DFT results

Q: What does r²SCAN give for an O atom (bonded to 1 In, 1 Ga and 1 Zn; 2.72 Å from the defect) at an O vacancy holding two H (charge 0; as two H on metals; the missing O was bonded to 1 In, 1 Ga and 2 Zn; nearest metals In at 1.9 Å, Zn at 2.4 Å, Zn at 2.4 Å, Ga at 2.7 Å and Zn at 3.4 Å) in amorphous InGaZnO_x (In/Ga/Zn molar ratio 1/1/2) (remark: such values missed their lab check; a learned potential made the glass; includes a lasting rearrangement of the glass; the sign means little, as η is near 1)?
A: The quadrupole coupling C_Q of ¹⁷O is 3.46 MHz and the field-gradient asymmetry η is 0.95.

Q: What does ωB97M-V//ωB97X-D3(BJ) give for gaseous GeMe(NH2)3 (name: triamino(methyl)germane) (remark: not checked against measurements)?
A: The vertical ionization energy is 9.10 eV and the adiabatic ionization energy is 8.37 eV.

Q: What does scalar-relativistic CCSD(T) give for an isolated system of one neutral calcium atom and one neutral bismuth atom (lowest electronic state found, relative to the separate atoms) (remark: not checked against measurements; lacks spin-orbit coupling, which matters here)?
A: The interaction energy (1.8 Å apart) is 11.30 eV, the interaction energy (2 Å apart) is 5.529 eV and the interaction energy (2.2 Å apart) is 2.573 eV.

Task: estimate the r²SCAN ΔSCF result for a tin-on-indium substitution in CuAu-type In0.5Ga0.5As (In and Ga in alternate (001) planes (the real alloy is mostly random), charge +1, atom: In with 4 As at 2.62 to 2.65 Å, 4.2 Å from the defect) (remark: such values missed their lab check, which had only other elements; one k-point can split like atoms by about 0.3 eV).
Answer: core-level In 3d binding-energy shift (relative to the perfect crystal) 0.24 eV, initial-state part of the In 3d shift (relative to the perfect crystal) 0.24 eV and final-state (screening) part of the In 3d shift (relative to the perfect crystal) 0.00 eV

Q: What does r²SCAN+rVV10 give for the reaction PH3(g) + CH3* → PH2* + CH4(g) (exchange with a surface group; the molecule's H atom bonds to the surface group's C atom, and the rest of the molecule stays on the surface) at a surface Ga atom on otherwise clean GaAs(001)-c(4×4)α (a neighbouring As bears H, the dimer is the middle one of its block, 1.28 nm² cell) (remark: not checked against measurements)?
A: The adsorption energy before reaction (negative if bound) is -0.68 eV, the reaction energy (from the separated reactants to the separated products) is 0.15 eV, the reaction energy (from the separated reactants to the adsorbed products, before desorption) is -0.04 eV and the desorption energy of the gaseous product is 0.20 eV.

Q: What does B2GP-PLYP-D3(BJ)//ωB97X-D3(BJ) give for the gas-phase dissociative ionization e⁻ + ZnCp → Zn + Cp⁺ + 2 e⁻ (remark: not checked against measurements)?
A: The thermochemical threshold energy at 0 K is 8.92 eV.

Q: What does B2GP-PLYP-D3(BJ)//ωB97X-D3(BJ) give for the gas-phase dissociation Te(NH2)2 → Te(NH2) + NH2 (remark: not checked against measurements)?
A: The bond dissociation energy at 0 K is 2.25 eV.

Task: estimate the HSE06 on r²SCAN geometries result for an O atom (bonded to 2 Ga and 1 Zn at 1.84 to 2.04 Å) in amorphous InGaZnO_x (In/Ga/Zn molar ratio 1/3/2) (defect-free, quenched sample 1) (remark: such values missed their lab check; a learned potential made the glass).
Answer: quadrupole coupling C_Q of ¹⁷O -5.45 MHz

Task: estimate the rev-vdW-DF2 on r²SCAN+rVV10 geometries result for the reaction Ga-O + H2O → Ga-OH + H-O of one molecule with one Ga-O bond in amorphous-phase Ga2O3 (at one 1.82 Å bond picked as typical, with the attacked Ga bonded to 4 O, and the leaving O to 3 Ga at angles of 119° and 133° to the bond) (remark: not checked against measurements; a learned potential made the glass; other bonds change too; the search is unsure in glasses with a metal).
Answer: energy of the molecule beside the bond before it reacts (relative to the free gas and the empty glass) -0.65 eV

Q: What does r²SCAN+rVV10 give for bis(tert-butylimido)bis(dimethylamido)molybdenum adsorbed on a full inhibitor layer of bis(dimethylamino)dimethylsilane (bound by SiMe2(NMe2)2 → SiC4H12N* + C2H6N*; 1.3 per nm²), less one molecule per cell, on clean (110) surface of tungsten (1.48 nm² cell) (remark: not checked against measurements)?
A: The molecular adsorption energy (negative if bound) is -1.12 eV.

Task: estimate the binary-encounter-Bethe (BEB) theory on Hartree-Fock orbitals with an ωB97M-V threshold result for gaseous PH2(SH) (name: (sulfanyl)phosphine) (remark: not checked against measurements).
Answer: peak total electron-impact ionization cross section 8.58 Å² and electron energy at the peak of the ionization cross section 60 eV

Task: estimate the r²SCAN on HSE06 geometries result for a nitrogen monovacancy adjacent to a phosphorus-on-nitrogen substitution in GaN (charge 0, spin 1/2, about Cs symmetry, nucleus: Ga with 3 N at 1.94 to 1.99 Å, with the most spin, mean of 2 alike).
Answer: quadrupole coupling eQVzz/h of ⁶⁹Ga 26.3 MHz and net spin on the atom (in its Voronoi cell) 0.162 electrons

Q: What does HSE06 give for an O vacancy near the interface of HfO2/SiO2 on Si(110) (0.9 Å into the amorphous HfO2 from interface 2, the first interface of SiO2 with HfO2, at a site bonded to 3 Hf, Fermi level at the VBM of Si, against O2 molecules) (remark: one site in one model; a lower structure may be missing; not checked against measurements)?
A: The formation energy (charge +2) is 4.77 eV.

Task: estimate the transition-state theory on r²SCAN+rVV10 (no better than guessing on published processes) result for the initial uptake of tetrakis(dimethylamido)hafnium after the inhibitor iodoethane (100 Pa; a layer with a one-molecule gap in each cell wherever it stays) on clean Ru(0001) surface versus an a-HfO2 surface with 6.7 OH groups per nm² (precursor at 10 Pa) (remark: this method missed its lab check on sticking probabilities; first steps on ideal surfaces, not a film's selectivity; one patch of a glass that a learned potential made; this approach missed its lab check on selectivity; uptake on HfO2 may be too low; uptake on Ru(0001) may be too high).
Answer: log10 of the uptake rate on Ru(0001) over that on HfO2 (150 °C) -0.8 and log10 of the uptake rate on Ru(0001) over that on HfO2 (250 °C) -2.4

Task: estimate the LDA result for perovskite-phase SrTiO3 with La occupying 1 of the Sr sites and Al occupying 1 of the Ti sites in 4 formula units (lowest arrangement found, (001) film clamped to the lattice of SrMoO3, space group P1, pseudocubic axes a ≤ b) (remark: the same calculation in PBEsol on the r2SCAN+rVV10 structure missed its lab check; for one orientation of the dopants).
Answer: optical permittivity along a 5.59, optical permittivity along b 5.66 and optical permittivity along c 5.70

Task: estimate the r²SCAN result for a Zn atom (bonded to 4 O at 1.89 to 2.01 Å) in amorphous InGaZnO_x (In/Ga/Zn molar ratio 1/3/6) (defect-free, quenched sample 4) (remark: such values missed their lab check; a learned potential made the glass).
Answer: quadrupole coupling C_Q of ⁶⁷Zn -18.8 MHz and field-gradient asymmetry η 0.53

Task: estimate the ωB97M-V/C-PCM//B3LYP-D4 result for scission of the Si–N bond in a corner Si(OH)-NH moiety of the Si4(NH)6 cage, a molecular model of silicon nitride with H substituents at the remaining corners, by aqueous F⁻ (3 further explicit waters, etchant at 1 mol/L, associative path) (remark: this method missed its lab check; the change with temperature is unreliable; ωB97M-V's Si-N barriers are far below those from measured etch rates).
Answer: log10 of the Eyring rate per bond in s⁻¹ (80 °C, 1 mol/L of etchant) 2.3

Task: estimate the r²SCAN with HSE06 band edges result for the sodium interstitial in hawleyite (CdS) (in the growth that favours it most, with chemical potentials relative to the elements of -1.21 eV for Na) (remark: a lower state may be missing; not checked against measurements).
Answer: formation energy with Fermi level at valence band top (charge +1) -0.97 eV and formation energy with Fermi level in mid gap 0.09 eV

Q: What does optB88-vdW//rev-vdW-DF2 give for scission of surface-bound CH2NH2 into surface-bound CH2 and NH2 on Ru(10-11) (remark: not checked against measurements)?
A: The reaction energy (each species adsorbed separately) is -0.68 eV.

Q: What does r²SCAN+rVV10 give for the reaction butanal → C4H7O* + H* (by C-H scission) on TiN(111) surface with a full O monolayer at bulk-continuation N sites, one in three O present as O-H (0.93 nm² cell)?
A: The length of the new H-O bond in the product is 0.99 Å and the length of the new C-O bond in the product is 1.36 Å.

Q: What does rev-vdW-DF2 give for freestanding 1T-SnS2 monolayer with one Bi adatom (remark: depends on the cell's size; such values missed their lab check)?
A: The transition level above valence band (0/-1) is 1.85 eV, the transition level below conduction band (0/-1) is -0.37 eV and the transition level relative to the vacuum level (0/-1) is -5.09 eV.

Task: estimate the r²SCAN+rVV10 result for the reaction [I]* + HfCp(NMe2)3 → NMe2* + [I]Hf(C5H5)(NMe2)2 (HfCp(NMe2)3 = (cyclopentadienyl)tris(dimethylamido)hafnium) at a full inhibitor layer of iodoethane (bound by EtI → C2H5* + I*; 1.7 per nm²), less one molecule per cell, on a-HfO2 (6.7 OH/nm²) (1.19 nm² cell) (remark: not checked against measurements; in the adsorbed product the ligand only bridges to the surface; one patch of a glass that a learned potential made).
Answer: reaction energy (from the separated reactants to the adsorbed products) -0.26 eV

Q: What does ωB97M-V//r²SCAN+rVV10 give for AlMe2Cl adsorbed on fluorinated MgO(111), with 13.1 bridging F per nm² (coverage 1.09 per nm², intact) (remark: not checked against measurements; counts from the monomer, though the vapour can be largely dimers)?
A: The adsorption energy (negative if bound) is -0.49 eV.

Q: What does PBE0-D3(BJ)/SMD//B3LYP-D4 give for the aqueous cleavage of the Si-O bond of Si(OH)3-OSiH3 (a cluster model of SiO2) by HF2⁻ (no further explicit waters, etchant at 1 mol/L, associative path) (remark: this method missed its lab check; with so few waters the separated reactants lie too high, so the etchant seems too reactive)?
A: The Gibbs energy barrier at 25 °C (largest rise from the reactants or any minimum reached first) is 40.8 kJ/mol and the log10 of the Eyring rate per bond in s⁻¹ (25 °C, 1 mol/L of etchant) is 5.6.